First-principles data

According to r2SCAN, the neutral point defect V_Na in NaLi2LaBi2 in C2/m, monoclinic (supercell size: 24 atoms) has a mean outward shift of the defect site's first shell of neighbours of -0.083 Å and a largest shift of a host atom of 0.237 Å. At the r2SCAN level, the neutral point defect V_Ta (site 3 of 3) in Ta7Nb9 in Pm-3m, cubic (supercell size: 32 atoms) shows a mean outward shift of the defect site's first shell of neighbours of -0.174 Å and a largest shift of a host atom of 0.174 Å. According to r2SCAN, a neutral Al vacancy (next to 4 P) in Ga3Al3P4As2 in Cm (36-atom cell) has a mean outward shift of the defect site's first shell of neighbours of 0.014 Å and a largest shift of a host atom of 0.112 Å. According to PBEsol, a neutral Cr-on-Al antisite (next to 12 Al) in CrAl7 in Fm-3m (32-atom cell) has a mean outward shift of the defect site's first shell of neighbours of -0.045 Å and a largest shift of a host atom of 0.045 Å. At the r2SCAN level, the neutral point defect V_Al (site 3 of 8) in TiMo2Al8 in Cm, monoclinic (supercell size: 33 atoms) shows a mean outward shift of the defect site's first shell of neighbours of -0.019 Å and a largest shift of a host atom of 0.130 Å. At the r2SCAN level, the neutral point defect Rh_Ru in RuRh3 in I4/mmm, tetragonal (supercell size: 32 atoms) shows a mean outward shift of the defect site's first shell of neighbours of 0.012 Å and a largest shift of a host atom of 0.014 Å. According to r2SCAN, the neutral point defect Zn_Bi (site 1 of 2) in Sr8ZnBi5 in I-4, tetragonal (supercell size: 28 atoms) has a mean outward shift of the defect site's first shell of neighbours of 0.115 Å and a largest shift of a host atom of 0.144 Å. According to r2SCAN, the neutral point defect V_Zr (next to 6 Mg and 6 Zr) in Mg4Zr5 in I4/mmm, tetragonal (supercell size: 27 atoms) has a mean outward shift of the defect site's first shell of neighbours of 0.008 Å and a largest shift of a host atom of 0.146 Å. At the r2SCAN level, a neutral Fe-on-Al antisite in Ti2FeIr2PdAl2 in P-4m2 (32-atom cell) shows a mean outward shift of the defect site's first shell of neighbours of -0.006 Å and a largest shift of a host atom of 0.067 Å. According to r2SCAN, the neutral point defect V_Hf in HfTa3C2 in P63/mmc, hexagonal (supercell size: 48 atoms) has a mean outward shift of the defect site's first shell of neighbours of -0.018 Å and a largest shift of a host atom of 0.071 Å. According to r2SCAN, the neutral point defect V_Mg in Mg2NiAl3 in P63/mmc, hexagonal (supercell size: 36 atoms) has a mean outward shift of the defect site's first shell of neighbours of -0.010 Å and a largest shift of a host atom of 0.132 Å. At the r2SCAN level, the neutral point defect V_Sn (next to 2 Ge and 2 Sn) in Sn2Ge5 in P-1, triclinic (supercell size: 28 atoms) shows a mean outward shift of the defect site's first shell of neighbours of -0.425 Å and a largest shift of a host atom of 0.505 Å. At the r2SCAN level, the neutral point defect V_In (site 3 of 4) in In4Al3P5Sb2 in Cm, monoclinic (supercell size: 42 atoms) shows a mean outward shift of the defect site's first shell of neighbours of -0.352 Å and a largest shift of a host atom of 0.592 Å. According to r2SCAN, a neutral Co vacancy (next to 4 Co, 6 Cu and 2 Ni) in Co3NiCu4 in Amm2 (32-atom cell) has a mean outward shift of the defect site's first shell of neighbours of -0.025 Å and a largest shift of a host atom of 0.041 Å. According to r2SCAN, the neutral point defect V_Sc in ScAsS in P4/nmm, tetragonal (supercell size: 48 atoms) has a mean outward shift of the defect site's first shell of neighbours of 0.032 Å and a largest shift of a host atom of 0.096 Å. At the PBEsol level, a neutral Ga vacancy (next to 6 Ga, 1 In and 3 Zn) in Zn6InGa8 in R-3 (30-atom cell) shows a mean outward shift of the defect site's first shell of neighbours of -0.094 Å and a largest shift of a host atom of 0.263 Å. At the PBEsol level, the neutral point defect V_Ga in Mg3GaAlN4 in Cc, monoclinic (supercell size: 36 atoms) shows a mean outward shift of the defect site's first shell of neighbours of 0.158 Å and a largest shift of a host atom of 0.570 Å. According to r2SCAN, the neutral point defect V_N (site 2 of 2) in In3NP2 in P3m1, trigonal (supercell size: 36 atoms) has a mean outward shift of the defect site's first shell of neighbours of 0.149 Å and a largest shift of a host atom of 0.312 Å. According to r2SCAN, the neutral point defect V_Bi in MgZr6Bi2 in P31m, trigonal (supercell size: 27 atoms) has a mean outward shift of the defect site's first shell of neighbours of -0.205 Å and a largest shift of a host atom of 0.716 Å. At the r2SCAN level, the neutral point defect V_N (next to 4 Hf and 2 Sc) in ScHf3N4 in Pm-3m, cubic (supercell size: 32 atoms) shows a mean outward shift of the defect site's first shell of neighbours of 0.051 Å and a largest shift of a host atom of 0.061 Å. According to r2SCAN, a neutral Ga vacancy (site 6 of 8) in Ga8As3Sb5 in P1 (32-atom cell) has a mean outward shift of the defect site's first shell of neighbours of -0.204 Å and a largest shift of a host atom of 0.281 Å. According to r2SCAN, the neutral point defect V_Ca in CaLa3Te4 in Cmmm, orthorhombic (supercell size: 32 atoms) has a mean outward shift of the defect site's first shell of neighbours of 0.023 Å and a largest shift of a host atom of 0.056 Å. According to r2SCAN, the neutral point defect V_Ga (site 6 of 7) in Ga7P2As2Sb3 in Cm, monoclinic (supercell size: 42 atoms) has a mean outward shift of the defect site's first shell of neighbours of -0.311 Å and a largest shift of a host atom of 0.383 Å. At the PBEsol level, the neutral point defect V_Na in KNaSmNbO5 in P4/nmm, tetragonal (supercell size: 36 atoms) shows a mean outward shift of the defect site's first shell of neighbours of 0.052 Å and a largest shift of a host atom of 0.253 Å. According to HSE06, the neutral point defect V_Se in HgZnSe2 in P-4m2, tetragonal (supercell size: 32 atoms) has a mean outward shift of the defect site's first shell of neighbours of -0.110 Å and a largest shift of a host atom of 0.804 Å. At the r2SCAN level, the neutral point defect Vac_Si (next to 6 Si, 2 Ti, 2 V and 2 Zr) in ZrTiV2Si8 in P1, triclinic (supercell size: 36 atoms) shows a mean outward shift of the defect site's first shell of neighbours of -0.023 Å and a largest shift of a host atom of 0.253 Å. According to r2SCAN, the neutral point defect V_Sc in Sc2IrInO8 in Cmmm, orthorhombic (supercell size: 24 atoms) has a mean outward shift of the defect site's first shell of neighbours of 0.112 Å and a largest shift of a host atom of 0.148 Å. According to r2SCAN, the neutral point defect Ti_Ni in TiNiC in P-62m, hexagonal (supercell size: 27 atoms) has a mean outward shift of the defect site's first shell of neighbours of 0.016 Å and a largest shift of a host atom of 0.122 Å. According to HSE06, a neutral Cs vacancy in CsSnFBr2 in P-1 (30-atom cell) has a mean outward shift of the defect site's first shell of neighbours of 0.158 Å and a largest shift of a host atom of 0.340 Å. At the r2SCAN level, the neutral point defect V_O in Sc3ZnO in Pm-3m, cubic (supercell size: 40 atoms) shows a mean outward shift of the defect site's first shell of neighbours of 0.012 Å and a largest shift of a host atom of 0.012 Å. According to r2SCAN, the neutral point defect V_Ge (site 1 of 4) in Y4Ge7 in P21, monoclinic (supercell size: 44 atoms) has a mean outward shift of the defect site's first shell of neighbours of -0.991 Å and a largest shift of a host atom of 1.918 Å. At the r2SCAN level, the neutral point defect V_P in CaPt3P in Pm, monoclinic (supercell size: 30 atoms) shows a mean outward shift of the defect site's first shell of neighbours of -0.102 Å and a largest shift of a host atom of 0.138 Å.